Calculations on CaNiOS (Cmc21) with HSE06 (remark: doubtful: it relaxed to a cell whose proportions differ from the given one's by over 8%) yield a DOS near E_F (about ±0.4 eV) of 0.332 states/eV per atom and a highest Γ-point phonon frequency of the simulation cell of 561.2 cm-1.